HSE06 on r2SCAN geometries predicts that an In atom (bonded to 5 O at 2.08 to 2.18 Å) in amorphous InGaZnO4 cooled from the melt at 270 K/ps (quenched structure 5, no defects) (remark: such values missed their lab check, which had only other elements; a learned potential made the glass) has a ¹¹⁵In nuclear quadrupole coupling constant (C_Q) of 233 MHz. r2SCAN with semicore states predicts that an In atom (bonded to 5 O at 2.07 to 2.24 Å) in amorphous In-Zn oxide (In:Zn = 5:1) (defect-free, quenched sample 2) (remark: such values missed their lab check, which had only other elements; a learned potential made the glass) has a ¹¹⁵In nuclear quadrupole coupling constant (C_Q) of 418 MHz.